Calculated properties

We ran DFT-HSE06 on MoS8 [P-1] and found that its calculated minimum vertical gap between the valence and conduction bands is 2.03 eV.
When AsLaSe4Sr4 [I4/m] is calculated with DFT-HSE06, the calculated minimum vertical gap between the valence and conduction bands is 1.60 eV and the calculated E_gap with SO coupling is 1.56 eV.